Calculated properties

HISS predicts that oxygen-vacancy–nitrogen complex near the interface of an amorphous Al2O3 film on amorphous InGaZn4O7 (0.4 Å into the a-Al2O3 from interface 2) (remark: one site in one model; the same calculation in HSE06 missed its lab check) has a thermodynamic charge-state transition energy (+1/-1) measured from the valence band top of amorphous InGaZn4O7 of 2.04 eV. HISS gives V_O defect in the interface region of a-HfO2 on a-InGaZn4O7 (a-InGaZn4O7 side, 4.0 Å from interface 1, local coordination 1 In + 3 Zn) (remark: one site in one model; a metastable level in HSE06; the glass itself may hold the carrier; not converged with the cell's size; the same calculation in HSE06 missed its lab check) a thermodynamic charge-state transition energy (+1/0) measured from the valence band top of amorphous InGaZn4O7 of 2.70 eV.